Simulation summary

| crystal | space group | case | method | surface energy per unit area [J m-2] |
|---|---|---|---|---|
| TiB (titanium monoboride) | Pnma | (001) slab | r2SCAN | 3.05 |
| Y₄MgCu (311) surface | F4̄3m | - | r2SCAN | 1.07 |